- gaseous Ni(NMe2)⁺, triplet, cation of: (dimethylamido)nickel: PBE0-D3(BJ)//ωB97X-D3(BJ) (remark: the singlet is spin-contaminated, so the true gap is probably about twice this) triplet-to-singlet electronic energy change 0.11 eV
- parallel-plate capacitor of wurtzite-type Al0.67Sc0.33N(0001) with both Pt(111) plates grounded, single-domain ordered-alloy slab with 6 cation planes, minority cations forming zigzag chains, fcc platinum strained to fit the slab, atomically abrupt interfaces: r²SCAN+rVV10 (remark: the same calculation in HSE06 missed its lab check; the film is so thin that its interfaces distort its middle) electron barrier Φe at the interface with negative bound polarization charge 1.99 eV, electron Schottky barrier height with polarization pointing toward the interface 2.20 eV, p-type SBH (polarization away from the interface) 1.37 eV, hole barrier Φh at the interface with positive bound polarization charge 1.16 eV